- Sc2NiAg intermetallic (space group P4/mmm, No. 123): HSE12s bulk modulus K 94 GPa
- CoAgSn4 (space group P4/mmm): HSE06 hybrid DFT bulk modulus K 68 GPa